DFT results

r2SCAN gives an In atom (bonded to 5 O; 3.98 Å from the defect) at interstitial H (charge -1; as H on metal; nearest metals In at 1.9 Å, Ga at 1.9 Å, Zn at 2.6 Å, Ga at 2.8 Å and Zn at 3.1 Å) in amorphous In-Ga-Zn oxide (In:Ga:Zn = 1:4:1) (remark: not checked against measurements; a learned potential made the glass; usually not the lowest form at this charge; includes a lasting rearrangement of the glass; without the cell's charged background, about 0.2 eV higher per unit of positive charge; with the core hole its sign may differ) an initial-state indium 1s core-electron binding energy minus its mean value in the film without defects of -0.41 eV and a ΔE_B(In 1s, initial state) with respect to the same site in the defect-free cell of 0.03 eV. r2SCAN gives an In atom (bonded to 6 O; 2.40 Å from the defect) at an O vacancy holding two H (charge +2; as one H on metal and a hydroxyl; the missing O was bonded to 1 In and 3 Zn; nearest metals Zn at 1.7 Å, In at 1.9 Å, Zn at 2.2 Å, Zn at 2.7 Å and In at 3.3 Å) in amorphous In-Zn mixed oxide with a molar In-to-Zn ratio of 1:2 (remark: not checked against measurements; a learned potential made the glass; without the cell's charged background, about 0.2 eV higher per unit of positive charge; with the core hole its sign may differ) an initial-state indium 1s core-electron binding energy minus its mean value in the film without defects of 0.26 eV and a ΔE_B(In 1s, initial state) with respect to the same site in the defect-free cell of 0.39 eV. r2SCAN gives an In atom (neighbours O at 2.06, 2.07 and 2.10 Å; H at 1.72 Å; nearest metal Ga at 2.89 Å; 1.72 Å from the defect) at interstitial H (charge -1; as H on metal; nearest metals In at 1.7 Å, In at 2.3 Å, Ga at 3.0 Å, In at 3.1 Å and Ga at 3.1 Å) in amorphous In-Ga mixed oxide with a molar In-to-Ga ratio of 1:2 (remark: not checked against measurements; a learned potential made the glass; usually not the lowest form at this charge; without the cell's charged background, about 0.2 eV higher per unit of positive charge; with the core hole its sign may differ) an initial-state indium 1s core-electron binding energy minus its mean value in the film without defects of 0.33 eV and a ΔE_B(In 1s, initial state) with respect to the same site in the defect-free cell of -0.13 eV. r2SCAN predicts that an In atom (bonded to 7 O; to 6 O without the defect; 2.78 Å from the defect) at interstitial H (charge -1; as a hydroxyl; nearest metals In at 2.6 Å, In at 2.8 Å, In at 2.8 Å, In at 2.8 Å and Ga at 2.8 Å) in amorphous In-Ga mixed oxide with a molar In-to-Ga ratio of 2:1 (remark: not checked against measurements; a learned potential made the glass; metals trap two of the electrons, and in HSE06 such forms are almost never as stable as charge +1; includes a lasting rearrangement of the glass; without the cell's charged background, about 0.2 eV higher per unit of positive charge; with the core hole its sign may differ) has an initial-state indium 1s core-electron binding energy minus its mean value in the film without defects of -0.11 eV and a ΔE_B(In 1s, initial state) with respect to the same site in the defect-free cell of 0.15 eV. r2SCAN gives an In atom (bonded to 5 O; to 6 O without the defect; 2.39 Å from the defect) at an O vacancy (charge +2; the missing O was bonded to 1 In, 1 Ga and 1 Zn; nearest metals Ga at 1.8 Å, Zn at 2.1 Å, In at 2.4 Å, Zn at 3.3 Å and In at 3.4 Å) in In-Ga-Zn oxide (amorphous, 5:1:3 metal atomic ratio) (remark: not checked against measurements; a learned potential made the glass; without the cell's charged background, about 0.2 eV higher per unit of positive charge; with the core hole its sign may differ) an initial-state indium 1s core-electron binding energy minus its mean value in the film without defects of -0.12 eV and a ΔE_B(In 1s, initial state) with respect to the same site in the defect-free cell of 0.33 eV. r2SCAN gives an In atom (bonded to 6 O; 3.75 Å from the defect) at interstitial H (charge -1; as H on metal; nearest metals Ga at 1.7 Å, In at 1.8 Å, Ga at 2.7 Å, In at 3.1 Å and Ga at 3.3 Å) in amorphous In-Ga mixed oxide with a molar In-to-Ga ratio of 1:1 (remark: not checked against measurements; a learned potential made the glass; usually not the lowest form at this charge; includes a lasting rearrangement of the glass; without the cell's charged background, about 0.2 eV higher per unit of positive charge; with the core hole its sign may differ) an initial-state indium 1s core-electron binding energy minus its mean value in the film without defects of -0.34 eV and a ΔE_B(In 1s, initial state) with respect to the same site in the defect-free cell of 0.06 eV. r2SCAN gives an In atom (neighbours O at 2.15, 2.28, 2.29, 2.29 and 2.35 Å; H at 1.73 Å; nearest metal Ga at 3.16 Å; 1.73 Å from the defect) at interstitial H (charge -1; as H on metal; nearest metals In at 1.7 Å, Ga at 2.4 Å, Ga at 2.9 Å, In at 2.9 Å and In at 3.2 Å) in In-Ga-Zn oxide (amorphous, 3:1:1 metal atomic ratio) (remark: not checked against measurements; a learned potential made the glass; usually not the lowest form at this charge; without the cell's charged background, about 0.2 eV higher per unit of positive charge; with the core hole its sign may differ) an initial-state indium 1s core-electron binding energy minus its mean value in the film without defects of -0.07 eV and a ΔE_B(In 1s, initial state) with respect to the same site in the defect-free cell of -0.53 eV. r2SCAN predicts that an In atom (bonded to 5 O; 3.93 Å from the defect) at an O vacancy (charge +2; the missing O was bonded to 2 In and 2 Zn; nearest metals Zn at 2.0 Å, In at 2.2 Å, Zn at 2.3 Å, In at 2.4 Å and In at 3.6 Å) in amorphous In-Zn mixed oxide with a molar In-to-Zn ratio of 2:1 (remark: not checked against measurements; a learned potential made the glass; includes a lasting rearrangement of the glass; without the cell's charged background, about 0.2 eV higher per unit of positive charge; with the core hole its sign may differ) has an initial-state indium 1s core-electron binding energy minus its mean value in the film without defects of 0.47 eV and a ΔE_B(In 1s, initial state) with respect to the same site in the defect-free cell of 0.37 eV. r2SCAN gives an In atom (bonded to 6 O; to 5 O without the defect; 3.65 Å from the defect) at an O vacancy holding two H (charge 0; as two H on metals; the missing O was bonded to 1 In and 2 Ga; nearest metals Ga at 1.8 Å, In at 2.2 Å, Ga at 2.4 Å, Ga at 3.4 Å and Ga at 3.8 Å) in amorphous In-Ga-Zn oxide (In:Ga:Zn = 2:3:1) (remark: not checked against measurements; a learned potential made the glass; with the core hole its sign may differ) an initial-state indium 1s core-electron binding energy minus its mean value in the film without defects of -0.18 eV and a ΔE_B(In 1s, initial state) with respect to the same site in the defect-free cell of -0.17 eV. r2SCAN predicts that an In atom (bonded to 6 O; 3.37 Å from the defect) at interstitial H (charge +1; as a hydroxyl; nearest metals Ga at 2.4 Å, Ga at 2.5 Å, Zn at 2.8 Å, In at 3.4 Å and Zn at 3.5 Å) in In-Ga-Zn oxide (amorphous, 1:3:6 metal atomic ratio) (remark: not checked against measurements; a learned potential made the glass; without the cell's charged background, about 0.2 eV higher per unit of positive charge; with the core hole its sign may differ) has an initial-state indium 1s core-electron binding energy minus its mean value in the film without defects of -0.18 eV and a ΔE_B(In 1s, initial state) with respect to the same site in the defect-free cell of 0.10 eV. r2SCAN predicts that an In atom (bonded to 6 O; 2.74 Å from the defect) at interstitial H (charge +1; as a hydroxyl; nearest metals In at 2.7 Å, In at 2.7 Å, In at 2.7 Å, In at 3.2 Å and In at 3.2 Å) in In-Ga-Zn oxide (amorphous, 10:1:1 metal atomic ratio) (remark: not checked against measurements; a learned potential made the glass; the structure isn't a minimum in HSE06; without the cell's charged background, about 0.2 eV higher per unit of positive charge; with the core hole its sign may differ) has an initial-state indium 1s core-electron binding energy minus its mean value in the film without defects of -0.15 eV and a ΔE_B(In 1s, initial state) with respect to the same site in the defect-free cell of 0.42 eV. r2SCAN gives an In atom (with a share of the trapped electrons; neighbours O at 2.11, 2.15, 2.15 and 2.17 Å; nearest metal Ga at 3.03 Å; 2.01 Å from the defect) at an O vacancy (charge 0; the missing O was bonded to 2 In and 1 Ga; nearest metals Ga at 1.4 Å, In at 2.0 Å, In at 2.0 Å, Ga at 3.1 Å and Zn at 3.1 Å) in low-density amorphous InGaZnO4 (4.75 g/cm³) (remark: not checked against measurements; a learned potential made the glass; with the core hole its sign may differ) an initial-state indium 1s core-electron binding energy minus its mean value in the film without defects of 0.00 eV and a ΔE_B(In 1s, initial state) with respect to the same site in the defect-free cell of 0.32 eV.